crystal  symmetry  system  functional  remark  result
Si(001)-(2×1):H surface  -  band of the bend of GeH bonded to B, Ge and two Si (mixed with the Ge-B stretch of BH2 bonded to two Ge; 2 modes per cell) at the reacting site after the step BH3(g) + H* → BH2* + H2(g) (at a surface Ge atom next to Ge), computational cell 2.4 nm² in area  r2SCAN+rVV10  not checked against measurements; the product may have lower forms  surface-normal component of the infrared intensity per cell 0.7 km/mol
bare RuAl(110)  -  surface Ru atom (bonded to H, 6 Al and 4 Ru, and to C and Pt of the adsorbate; 0.3 Å above the adsorbate-free surface's top heavy atom) beside intact adsorbed Pt(MeCp)Me3, coverage 1.00 per nm²  PBEsol ΔSCF on r2SCAN+rVV10 geometries  its lab check passed, but had no case like this; partly dissociated, with a bond stretched by over 18%; its calibration, in a metal, may not carry over; at best metastable, as a reacted form is lower  EB(Ru 3d5/2) (EF = 0, calibrated to one experimental line) 279.03 eV
bare tetragonal W2N(001), of the β-Mo2N type  -  ordered monolayer of the phosphonic acid C6H7O3P (R-PO(OH)2 → RPO3H* + ½ H2, R = phenyl), 3.64 molecules per nm², 2 per cell  BEEF-vdW on rev-vdW-DF2 geometries  this kind of calculation missed its lab check; such changes were mostly too negative  change in work function after coating (Δφ) -1.56 eV
gallium(III) nitride  -  W_Ga defect, charge +1, spin 1, about C3v symmetry, nucleus: N with 4 Ga at 1.93 to 1.96 Å, 4.48 Å from the atom with the most spin, mean of 6 alike  HSE06  -  isotropic part of the nitrogen-14 hyperfine tensor 0.63 MHz; ¹⁴N dipolar HFCC A_dip (A∥ = A_iso + 2A_dip) 0.11 MHz; CQ(¹⁴N) 0.08 MHz; Voronoi atomic spin population ρ 0.003 electrons; p contribution to the site's PAW-sphere spin magnetisation 0.002 electrons
amorphous In-Zn oxide (In:Zn = 2:1)  -  O atom (bonded to 4 In; 3.59 Å from the defect) at interstitial H (charge -1; as H on metal; nearest metals Zn at 1.7 Å, In at 2.1 Å, In at 2.2 Å, In at 3.0 Å and In at 3.0 Å)  r2SCAN  not checked against measurements; a learned potential made the glass; usually not the lowest form at this charge; without the cell's charged background, about 0.2 eV higher per unit of positive charge; with the core hole its sign may differ  initial-state O 1s core-level shift (CLS) from the mean O binding energy in the defect-free film -0.23 eV; initial-state O 1s core-level shift (CLS) from the same atom's binding energy in the pristine structure -0.04 eV
elementary step O2* → 2O* on Ru(10-15) with an O precoverage of 8.9 × 10¹⁴ atoms/cm²  -  slab area 1.35 × 10⁻¹⁴ cm² per cell  harmonic transition-state theory on rev-vdW-DF2  this method missed its lab check on clean surfaces' barriers; the layer rearranges into a higher form than its reference, and a lower one may exist; the search may have missed a lower arrangement of the layer  log10 kb (s⁻¹ per site, unit coverages) at 300 °C -9.0
bare Ir(111) surface  -  band of the antisymmetric Mo-O stretch of O bonded to Ir and Mo (one mode per cell) at the reacting site after the step MoO2Cl2 → MoO2Cl* + Cl*, computational cell 1.0 nm² in area  rev-vdW-DF2  not checked against measurements; the product may have lower forms  surface-normal component of the infrared intensity per cell 0.0 km/mol
near-interface Si dangling bond with three C back-bonds at SiO2/4H-SiC(11-20)  -  0.8 Å into the 4H-SiC from interface 1, total charge 0, reaction: Si-H + H2O → Si-OH + H2  RPBE  one path at one site in one model; more than one step, with one saddle converged; not checked against measurements  ΔETS relative to a lone neutral passivated DB and H2O gas 2.06 eV
monoclinic hafnium dioxide  P21/c, No. 14  Ba_Hf–Ti_Hf pair, charge -3, spin 1/2, about C1 symmetry, nucleus: Hf with 7 O at 2.01 to 2.26 Å, 3.84 Å from the atom with the most spin  r2SCAN on HSE06 geometries  -  Voronoi atomic spin population ρ 0.006 electrons
LN  R3c, No. 161  mode I cleavage on (10-11), LiNbO3-type, corrugated cut, interdigitation depth 0.60 Å, O outermost on each side  PBEsol on rescaled r2SCAN geometries  not checked against measurements; this cut was chosen for its relaxed work, and a flat one may break fewer bonds  maximum traction under rigid separation (estimated at the r2SCAN peak-traction opening) 26.0 GPa
gas-phase dissociative ionization e⁻ + Y(NMe2)3 → Y(NMe2)2⁺ + NMe2 + 2 e⁻  -  -  PBE0-D3(BJ)//ωB97X-D3(BJ)  not checked against measurements  minimum energy thermochemically required for the reaction at 0 K 8.51 eV
interstitial H in amorphous In-Sn-Zn oxide (In:Sn:Zn = 1:1:1)  -  mean over sites, Fermi level at the conduction band minimum, against ½H2  r2SCAN  a learned potential made the glass; not checked against measurements; some of its traps are shallow in r2SCAN, and may ionise in a larger cell  energy required to form the defect in charge state -1 1.00 eV
OH-covered bixbyite In2O3(111), bridging OH site density 3.4 per nm²  -  reaction O-InMe2* + O3 → O-InMe(OOOMe)* (oxidant's insertion; following O-H* + InMe3 → O-InMe2* + CH4; the grafted In is bonded to one O and one OH of the surface), slab model with a 1.78 nm² lateral cell  transition-state theory on rev-vdW-DF2//r2SCAN+rVV10  not checked against measurements; a barrierless path may exist; one determinant describes ozone poorly; the saddle may be that of another motion; the surface has already gained unpaired spins  log10 of the surface reaction rate constant in s⁻¹, starting from the adsorbed state, at 100 °C 11.0; log10 of the surface reaction rate constant in s⁻¹, starting from the adsorbed state, at 200 °C 11.4; log10 of the surface reaction rate constant in s⁻¹, starting from the adsorbed state, at 300 °C 11.6; log10 of the surface reaction rate constant in s⁻¹, starting from the adsorbed state, at 400 °C 11.7
lone Pd adatom on TiN(111) with O filling all the sites that the next N layer would occupy  -  unreacted with the surface  PBEsol  the same calculation in r2SCAN+rVV10 missed its lab check; an idealized termination  −E_ads, relative to the free atom (positive for stable adsorption) 1.77 eV
non-crystalline SrTiO3  -  reaction Ti-O + H2 → Ti-H + H-O of one molecule with one Ti-O bond, averaged over 3 representative bonds  rev-vdW-DF2 on r2SCAN+rVV10 geometries  the same calculation in r2SCAN+rVV10 missed its lab check on reaction energies; a learned potential made the glass; the search is unsure in glasses with a metal; reducing the cations instead may be far more favourable; at some sites the attacked bond doesn't fully break  ΔE_rxn (vs. free molecule + empty glass, negative = favourable) 1.23 eV
Hf(NMe2)4 adsorbed on Pt(111), with a quarter layer of O in fcc hollows (2×2)  -  adsorbed as the whole molecule, 0.94 per square nanometre  r2SCAN+rVV10  not checked against measurements; partly dissociated, with a bond stretched by over 18%; at best metastable, as a reacted form is lower in r2SCAN+rVV10; a bond of the surface opens  E_slab+ads − E_slab − E_ads,free -3.27 eV
reaction H2* + Cl* → HCl* + H* on Ru/Si-terminated CsCl-type RuSi(110) precovered with 8.2 Cl per nm²  -  slab area 0.97 × 10⁻¹⁴ cm² per cell  harmonic transition-state theory on RPBE//rev-vdW-DF2  the layer rearranges into a higher form than its reference, and a lower one may exist; the surface itself rearranges; the layer has a lower arrangement that the search missed; the search may have missed a lower arrangement of the layer  log10 of the forward rate coefficient in s⁻¹ per surface site at 200 °C, for unit coverages of the reactants 2.8; log10 of the forward rate coefficient in s⁻¹ per surface site at 300 °C, for unit coverages of the reactants 4.5; log10 of the forward rate coefficient in s⁻¹ per surface site at 400 °C, for unit coverages of the reactants 5.8
α-quartz SiO2  P3221  interstitial F, net spin 1 μB at charge 0 and 0 μB at charge -1  HISS  -  mass-weighted lattice relaxation ΔQ between the 0 and -1 charge states 5.31 amu^½ Å; maximum ionic displacement between the 0 and -1 charge states 0.41 Å
adsorbate-free GaP(110)  -  etch step NF3(g) → F (on 1 Ga) + NF2 (on 1 P) (NF3 breaking its N-F bond), periodic surface cell, 1.25 nm² in area  r2SCAN+rVV10  not checked against measurements  intrinsic activation energy (relative to the adsorbed reactant) 0.13 eV; energy of the TS referenced to the separated reactants -0.13 eV; reverse activation energy 2.21 eV; effective activation energy Ea,eff (largest uphill climb from any state to a later one) 0.13 eV
amorphous In-Ga-Zn oxide (In:Ga:Zn = 1:4:1)  -  Zn atom (bonded to 4 O at 1.92 to 2.00 Å), defect-free, quenched sample 5  r2SCAN with semicore states  such values missed their lab check; a learned potential made the glass  ⁶⁷Zn C_Q 13.4 MHz
HfSiO4  I41/amd  B on Si's site next to La on Hf's site, charge 0, Cs symmetry, local vibrational mode: the highest of 3  r2SCAN  -  mode kinetic energy fraction on the defect B 0.63; proportion of the vibrational mode's kinetic energy carried by an O neighbour 1.38 Å away from the B of the defect (greater share of 2 such neighbours) 0.16; fraction of the mode's kinetic energy on an O atom 1.38 Å from the defect's B (smaller fraction of 2 such atoms) 0.15; angle between the c axis and the displacement of the defect B atom 90 °
AlMo3  Pm-3n, No. 223  -  r2SCAN  not checked against measurements  bulk Sharvin conductance per unit area in the [1-10] direction at 300 K 0.497 ×10¹⁵ S/m²
protonolysis reaction MoF6(g) + PH3(g) → Mo(PH2)F5(g) + HF(g)  -  -  transition-state theory with Eckart tunneling on CCSD(T)//ωB97X-D3(BJ)  the same calculation in ωB97M-V missed its lab check on rates; its basis overbinds saddles with such heavy atoms, so the barrier is probably too low  base-10 logarithm of the limiting high-pressure rate constant k∞ in cm³ molecule⁻¹ s⁻¹ at 100 °C -31.1; base-10 logarithm of the limiting high-pressure rate constant k∞ in cm³ molecule⁻¹ s⁻¹ at 200 °C -27.3; base-10 logarithm of the limiting high-pressure rate constant k∞ in cm³ molecule⁻¹ s⁻¹ at 300 °C -24.8; base-10 logarithm of the limiting high-pressure rate constant k∞ in cm³ molecule⁻¹ s⁻¹ at 400 °C -23.0
amorphous InGaO_x (In/Ga = 2/1)  -  O atom (bonded to 1 In and 2 Ga at 1.84 to 2.09 Å), quenched, defect-free, sample ID 4  r2SCAN with semicore states  such values missed their lab check; a learned potential made the glass  ¹⁷O C_Q 4.57 MHz
gaseous Ta(NEtMe)3  -  name: tris(ethylmethylamido)tantalum  G0W0@ωB97X-D3(BJ)//ωB97X-D3(BJ)  not checked against measurements  binding energy of occupied level 13 counted down from the HOMO, degenerate levels counted once 14.7 eV; binding energy of occupied level 14 counted down from the HOMO, degenerate levels counted once 15.1 eV; binding energy of occupied level 15 counted down from the HOMO, degenerate levels counted once 15.6 eV; binding energy of occupied level 16 counted down from the HOMO, degenerate levels counted once 15.9 eV; binding energy of occupied level 17 counted down from the HOMO, degenerate levels counted once 16.3 eV; binding energy of occupied level 18 counted down from the HOMO, degenerate levels counted once 19.2 eV
TaI5 adsorbed on Si-terminated TaSi2(10-12) precovered with 7.9 Cl per nm²  -  1.53 nm² cell  optB88-vdW//rev-vdW-DF2  the same calculation in rev-vdW-DF2 missed its lab check on clean surfaces; the surface itself rearranges; the layer rearranges into a lower form than its reference; an adsorbed state may be short-lived; may include a further rebuilding of the surface; the clean surface was searched harder than the layer; it binds differently on the clean surface  adsorption energy penalty vs. the clean surface (positive = weaker binding) 1.81 eV
amorphous GaZnO_x (Ga/Zn = 2/1)  -  O atom (bonded to 2 Ga and 2 Zn; 3.09 Å from the defect) at interstitial H (charge +1; as a hydroxyl; nearest metals Ga at 2.4 Å, Zn at 2.5 Å, Ga at 2.5 Å, Ga at 2.6 Å and Zn at 3.3 Å)  LAK on r2SCAN geometries  such values missed their lab check; a learned potential made the glass; the sign means little, as η is near 1  ¹⁷O C_Q 3.07 MHz
rutile (titania)  -  Ru_Ti defect, charge +2, spin 1, about C2 symmetry, nucleus: O with 3 Ti at 1.93 to 1.99 Å, 3.98 Å from the atom with the most spin, mean of 2 alike  PBEsol on HSE06 geometries  -  isotropic ¹⁷O HFCC -0.37 MHz; anisotropic ¹⁷O hyperfine coupling constant b (A∥ = a + 2b) -0.52 MHz; quadrupolar coupling constant χ of oxygen-17 1.04 MHz; Voronoi atomic spin population ρ 0.005 electrons
the reaction Al(N(CH3)2)2(Me-amd)* → Al(N(CH3)2)(Me-amd)* + N(CH3)2* on Al/Cu-terminated η2-CuAl(001) (axes b < c < a)  -  Me-amd: N,N'-dimethylacetamidinate  rev-vdW-DF2  this method missed its lab check; the barrier may be too low, as DFT didn't follow the whole path  ETS − EIS, with the adsorbed reactant as initial state 0.90 eV; TS energy vs. gas-phase reactant -2.15 eV
aqueous cleavage of the Si-Si bond of SiF3-SiH2PH2 (a cluster model of phosphorus-doped silicon) by OH⁻  -  associative pathway, 3 additional explicit waters, etchant concentration 1 mol/L  ωB97M-V/SMD//B3LYP-D4  this method missed its lab check; in ωB97M-V/SMD it lies below a neighboring minimum, so is no barrier from that side  relative free energy of TS3 (2 H transfers, 25 °C, isolated reactants = 0) -15.8 kJ/mol
Ti–N bond breaking by acid (H3O⁺) hydrolysis at an oxidized titanium nitride surface in water (cluster model: TiF3-NHTi(OH)3)  -  3 additional explicit water molecules, 1 M etchant, hydrolysis  PBE0-D3(BJ)/SMD//B3LYP-D4  this method missed its lab check; the change with temperature is unreliable; the metal has fewer neighbors than in many solids, so may react far more easily than its film; the metal may hold too few waters; ωB97M-V's barriers on metals are below measured ones; forms with a further bridge, which can be much lower, were left out  decadic logarithm of the Eyring–Polanyi rate per bond in s⁻¹ at 80 °C with etchant at 1 mol dm⁻³ 7.3; decadic logarithm of the Eyring–Polanyi rate per bond in s⁻¹ at 160 °C with etchant at 1 mol dm⁻³ 8.3
4H-silicon carbide  -  N_C–Ti_Si pair, 4H polytype, charge +1, on the C site with 4 Si at 1.88 to 1.90 Å and the Si site with 4 C at 1.88 to 1.89 Å, atom: N with 3 Si at 1.86 to 1.87 Å and 1 Ti at 2.03 Å, part of the defect  HSE06 ΔSCF on r2SCAN geometries  such values missed their lab check  N 1s core-level shift with respect to N_C in the +1 charge state -0.48 eV